We ran r2SCAN molecular dynamics on the recoil ejection of H from the surface of Si(111), with one H on each top Si atom, then modified (added HCl: 0.9 per nm²) (kick along the outward normal to the H atom, which has 1 H-Si bond to the surface and is outermost, 1.15 nm² cell at 0 K, one trajectory after a recoil of 3.593 eV) and found that its highest force resisting the escape of H from the surface is 2.92 eV/Å, its displacement of H along the outward surface normal at the maximum restoring force is 0.53 angstrom, its polar ejection angle θ as the H clears the surface is 0 °, its lateral translational energy of H upon detachment from the surface is 0.00 eV, its kinetic energy in the slab upon escape of the hydrogen atom is 0.03 eV and its maximum slab-atom displacement d_max as the H clears the surface is 0.06 angstrom.